PBEsol predicts that MoReTe4 (P-6m2) has a net spin moment of 0.07 Bohr magnetons per atom.

MACE-MPA-0 (machine-learned potential) predicts that Al4TeSeS2 (Fmm2) (remark: doubtful: it relaxed to a cell whose proportions differ from the given one's by over 8%; without LO-TO splitting) has a highest phonon wavenumber at q = 0 (without LO–TO splitting) of 433 cm-1.